binary-encounter-Bethe (BEB) theory on G0W0 levels//ωB97X-D3(BJ) predicts that gaseous HN3 (name: hydrazoic acid) (remark: this method missed its lab check) has a peak total electron-impact ionization cross section of 5.23 Å².
binary-encounter-Bethe (BEB) theory on G0W0 levels//ωB97X-D3(BJ) gives gaseous TaMe3 (name: trimethyltantalum) (remark: not checked against measurements; a ground state's spin is unsure; spin-contaminated) a peak total electron-impact ionization cross section of 17.2 Å² and an electron energy at the peak of the ionization cross section of 63 eV.
binary-encounter-Bethe (BEB) theory on G0W0 levels//ωB97X-D3(BJ) gives gaseous RuCl2Br2 (name: dibromodichlororuthenium) (remark: not checked against measurements) a peak total electron-impact ionization cross section of 20.6 Å² and an electron energy at the peak of the ionization cross section of 68 eV.
binary-encounter-Bethe (BEB) theory on G0W0 levels//ωB97X-D3(BJ) gives gaseous PH(NEt2)2 (name: bis(diethylamino)phosphine) (remark: this method missed its lab check) a peak total electron-impact ionization cross section of 33.0 Å².
binary-encounter-Bethe (BEB) theory on Hartree-Fock orbitals with an ωB97M-V threshold predicts that gaseous AlMe(vinyl) (name: methyl(vinyl)aluminium) (remark: this method missed its lab check) has a peak total electron-impact ionization cross section of 11.6 Å².
binary-encounter-Bethe (BEB) theory on Hartree-Fock orbitals with an ωB97M-V threshold gives gaseous Si(SiMe3)Cl2 (name: dichloro(trimethylsilyl)silicon) (remark: this method missed its lab check) a peak total electron-impact ionization cross section of 21.0 Å².
binary-encounter-Bethe (BEB) theory on G0W0 levels//ωB97X-D3(BJ) gives gaseous Hf(GeH3)Cl3 (name: trichloro(germyl)hafnium) (remark: not checked against measurements) a peak total electron-impact ionization cross section of 19.0 Å² and an electron energy at the peak of the ionization cross section of 65 eV.
binary-encounter-Bethe (BEB) theory on Hartree-Fock orbitals with an ωB97M-V threshold predicts that gaseous SiF2(NH3) (name: amminedifluorosilicon) (remark: this method missed its lab check) has a peak total electron-impact ionization cross section of 7.55 Å².
binary-encounter-Bethe (BEB) theory on G0W0 levels//ωB97X-D3(BJ) gives gaseous HfClBr (name: bromochlorohafnium) (remark: not checked against measurements; spin-contaminated) a peak total electron-impact ionization cross section of 13.0 Å² and an electron energy at the peak of the ionization cross section of 60 eV.
binary-encounter-Bethe (BEB) theory on G0W0 levels//ωB97X-D3(BJ) gives gaseous TaCl3I (name: trichloroiodotantalum) (remark: not checked against measurements) a peak total electron-impact ionization cross section of 20.3 Å² and an electron energy at the peak of the ionization cross section of 64 eV.
binary-encounter-Bethe (BEB) theory on Hartree-Fock orbitals with an ωB97M-V threshold predicts that gaseous SnH2(NMe2) (name: (dimethylamido)dihydridotin) (remark: this method missed its lab check; its ionization threshold is unsure) has a peak total electron-impact ionization cross section of 12.7 Å².
binary-encounter-Bethe (BEB) theory on G0W0 levels//ωB97X-D3(BJ) predicts that gaseous SbCl (name: antimony monochloride) (remark: this method missed its lab check) has a peak total electron-impact ionization cross section of 8.63 Å².
binary-encounter-Bethe (BEB) theory on G0W0 levels//ωB97X-D3(BJ) gives gaseous (CF3)2C=CH2 (name: hexafluoroisobutene) (remark: this method missed its lab check) a peak total electron-impact ionization cross section of 13.7 Å².
binary-encounter-Bethe (BEB) theory on G0W0 levels//ωB97X-D3(BJ) predicts that gaseous WO2(NEt2)2 (name: bis(diethylamido)dioxotungsten) (remark: not checked against measurements) has a peak total electron-impact ionization cross section of 36.0 Å² and an electron energy at the peak of the ionization cross section of 77 eV.
binary-encounter-Bethe (BEB) theory on G0W0 levels//ωB97X-D3(BJ) predicts that gaseous HfFCl (name: chlorofluorohafnium) (remark: not checked against measurements) has a peak total electron-impact ionization cross section of 9.55 Å² and an electron energy at the peak of the ionization cross section of 69 eV.
binary-encounter-Bethe (BEB) theory on G0W0 levels//ωB97X-D3(BJ) predicts that gaseous Co(tmeda) (name: (tetramethylethylenediamine)cobalt) (remark: not checked against measurements; a ground state's spin is unsure) has a peak total electron-impact ionization cross section of 29.9 Å² and an electron energy at the peak of the ionization cross section of 74 eV.
binary-encounter-Bethe (BEB) theory on G0W0 levels//ωB97X-D3(BJ) predicts that gaseous TiH3Cl (name: chlorotrihydridotitanium) (remark: not checked against measurements) has a peak total electron-impact ionization cross section of 8.48 Å² and an electron energy at the peak of the ionization cross section of 70 eV.
binary-encounter-Bethe (BEB) theory on G0W0 levels//ωB97X-D3(BJ) gives gaseous HNiPr2 (name: diisopropylamine) (remark: this method missed its lab check) a peak total electron-impact ionization cross section of 20.4 Å².
binary-encounter-Bethe (BEB) theory on G0W0 levels//ωB97X-D3(BJ) gives gaseous MnOCl2 (name: dichlorooxomanganese) (remark: not checked against measurements) a peak total electron-impact ionization cross section of 11.1 Å² and an electron energy at the peak of the ionization cross section of 82 eV.
binary-encounter-Bethe (BEB) theory on G0W0 levels//ωB97X-D3(BJ) predicts that gaseous MoOF4 (name: tetrafluorooxomolybdenum) (remark: not checked against measurements) has a peak total electron-impact ionization cross section of 9.86 Å² and an electron energy at the peak of the ionization cross section of 114 eV.
binary-encounter-Bethe (BEB) theory on G0W0 levels//ωB97X-D3(BJ) predicts that gaseous B(OEt)3 (name: triethoxyborane (TEB)) (remark: this method missed its lab check) has a peak total electron-impact ionization cross section of 24.3 Å².
binary-encounter-Bethe (BEB) theory on Hartree-Fock orbitals with an ωB97M-V threshold gives gaseous Mg(EtCp)F (name: (ethylcyclopentadienyl)fluoromagnesium) (remark: this method missed its lab check) a peak total electron-impact ionization cross section of 18.2 Å².
binary-encounter-Bethe (BEB) theory on Hartree-Fock orbitals with an ωB97M-V threshold predicts that gaseous GaHMe2 (name: hydridodimethylgallium) (remark: this method missed its lab check) has a peak total electron-impact ionization cross section of 9.51 Å².
binary-encounter-Bethe (BEB) theory on G0W0 levels//ωB97X-D3(BJ) gives gaseous SiH(NMe2)3 (name: tris(dimethylamino)silane (3DMAS)) (remark: this method missed its lab check) a peak total electron-impact ionization cross section of 29.7 Å².